First-principles data

RPBE ΔSCF on r²SCAN+rVV10 geometries run on bare RuAl(110), surface Ru atom (bonded to H, 6 Al and 4 Ru, and to 2 C and Pt of the adsorbate; 0.5 Å above the adsorbate-free surface's top heavy atom) beside intact adsorbed Pt(MeCp)Me3, coverage 1.00 per nm² (remark: its lab check passed, but had no case like this; partly dissociated, with a bond stretched by over 18%; at best metastable, as a reacted form is lower) finished: Ru 3d5/2 core-level shift with respect to the substrate line = 0.67 eV